orthorhombic Pd3PtAg4 intermetallic (Immm) was studied in r2SCAN, where its minimum Ag–Ag interatomic distance equals 2.76 Å, its first-neighbor distance r(Pd–Ag) equals 2.76 Å and its first-neighbor distance r(Pd–Pt) equals 2.76 Å.

monoclinic lithium yttrium scandium sulfide (Li2YScS4) (P2/m) was studied in r2SCAN, where its first-neighbor distance r(Sc–S) equals 2.60 Å, its first-neighbor distance r(Li–S) equals 2.65 Å and its first-neighbor distance r(Y–S) equals 2.70 Å.

Within r2SCAN, Rh5CuIn4 (P4/mmm) is found to have a first-neighbor distance r(Rh–Cu) of 2.63 Å and a first-neighbor distance r(Rh–In) of 2.71 Å.

LaRhIn3 (Pnma) was studied in r2SCAN, where its first-neighbor distance r(Rh–In) equals 2.66 Å and its first-neighbor distance r(La–In) equals 3.30 Å.

monoclinic K3SbBr2F6 (C2/m) was studied in r2SCAN, where its first-neighbor distance r(Sb–F) equals 1.89 Å, its first-neighbor distance r(K–F) equals 2.81 Å and its first-neighbor distance r(K–Br) equals 3.12 Å.

Within r2SCAN+rVV10, K3InSb2 (Ibam) is found to have a first-neighbor distance r(In–Sb) of 2.91 Å and a first-neighbor distance r(K–Sb) of 3.47 Å.

Within r2SCAN, monoclinic strontium palladium oxide (Sr4Pd4O11) (Pm) is found to have a first-neighbor distance r(Pd–O) of 1.99 Å and a first-neighbor distance r(Sr–O) of 2.41 Å.

Within r2SCAN, BaPtAl4 (Pmma) is found to have a first-neighbor distance r(Pt–Al) of 2.38 Å and a first-neighbor distance r(Ba–Pt) of 3.39 Å.

Within r2SCAN+U, CuNi3O6 (Cmmm) is found to have a first-neighbor distance r(Ni–O) of 1.80 Å and a first-neighbor distance r(Cu–O) of 1.89 Å.

Ba2MgPt3Sb4 (P-4m2) was studied in r2SCAN+rVV10, where its first-neighbor distance r(Pt–Sb) equals 2.69 Å, its first-neighbor distance r(Mg–Sb) equals 2.82 Å and its first-neighbor distance r(Ba–Sb) equals 3.58 Å.

DyMgSn (I4/mmm) was studied in r2SCAN, where its first-neighbor distance r(Mg–Sn) equals 3.08 Å and its first-neighbor distance r(Dy–Sn) equals 3.13 Å.

Within r2SCAN, monoclinic sodium actinium oxide (Na4AcO4) (C2/m) is found to have a first-neighbor distance r(Na–O) of 2.27 Å and a first-neighbor distance r(Ac–O) of 2.38 Å.